Calculated properties

InSn (I4_1/amd), (110) surface, 5.1 Å thick by r2SCAN => work function 4.23 eV
tetragonal YC2 (I4/mmm), Nb substituting for Y, 1 in 8 by HSE06 => ΔE_sub 2.60 eV
Y2PtSi3 (P6/mmm) by r2SCAN => lattice parameter a 8.100 angstrom, c 4.114 angstrom
Zr5Ru4Ni (P4/mmm), (110) surface, 9.1 Å thick by HISS => density of states within about 0.2 eV of the Fermi energy 0.575 states/eV per atom
Na5GaGe2 (P21/m), (001) surface, 8.1 Å film by r2SCAN+SOC => ionization energy 2.64 eV
1T-NbTe2 (P-3m1) by optB86b-vdW => density of states within about 0.4 eV of the Fermi energy 0.613 states/eV per atom
MgSc4PtCu2 (R-3m), neutral missing Sc atom (V_Sc) (8-fold site), supercell of 32 atoms by PBEsol => density of states within about 0.4 eV of the Fermi energy 0.818 states/eV per atom
Na2LaBiTe4 (P2/m), Sr substituting for La, 1 in 4 by r2SCAN => lattice parameter a 7.909 angstrom, b-axis lattice constant 4.549 angstrom, c 8.014 angstrom, mean dopant–neighbour distance over the 6 closest atoms 3.298 angstrom, atomic volume change ΔΩ/Ω0 0.154 %